Calculated properties

We ran r2SCAN+rVV10 on the reaction O-SiMe(OMe)2* + H2O → O-SiMe(OH)(OMe)* + MeOH (co-reactant's ligand exchange; following O-H* + SiMe(OMe)3 → O-SiMe(OMe)2* + MeOH; the grafted Si is bonded to one O of the surface) on α-cristobalite SiO2(101) with 4.9 single silanols per nm² (1.63 nm² cell) and found that its TS imaginary frequency (lower bound) is 461 cm-1.